Simulation summary

Q: What does LAK on r2SCAN geometries give for an O atom (bonded to 3 Ga; 3.93 Å from the defect) at an O vacancy (charge 0; the missing O was bonded to 3 Ga; nearest metals Ga at 1.4 Å, Ga at 1.6 Å, Ga at 2.1 Å, Ga at 3.0 Å and Ga at 3.4 Å) in amorphous Ga2O3 (remark: such values missed their lab check; a learned potential made the glass)?
A: The quadrupole coupling C_Q of ¹⁷O is 3.84 MHz.

Task: estimate the DD-PBE0 on r2SCAN geometries result for an added Ru atom in a-HfAl2O5 (net charge +2, Fermi energy at midgap, cell average over ground-state sites) (remark: not checked against measurements; a learned potential made the glass; the glass settled further in some cells).
Answer: solution energy (against a free Ru atom) -3.69 eV

Task: estimate the r2SCAN result for Ga0.75Sc0.25N in the NaCl (B1) structure containing 4.17% gadolinium on the metal sites (cell and ions relaxed to zero stress, single Ga34Sc12Gd2N48 SQS cell) (remark: not checked against measurements).
Answer: lattice constant a 4.341 Å

Q: What does binary-encounter-Bethe (BEB) theory on Hartree-Fock orbitals with an ωB97M-V threshold give for gaseous PH2(iPr) (name: isopropylphosphine) (remark: not checked against measurements)?
A: The electron-impact ionization rate coefficient (Maxwellian electrons, kT = 2 eV) is 3.3e-16 m³/s, the electron-impact ionization rate coefficient (Maxwellian electrons, kT = 3 eV) is 2.6e-15 m³/s, the electron-impact ionization rate coefficient (Maxwellian electrons, kT = 5 eV) is 1.7e-14 m³/s and the electron-impact ionization rate coefficient (Maxwellian electrons, kT = 10 eV) is 8.7e-14 m³/s.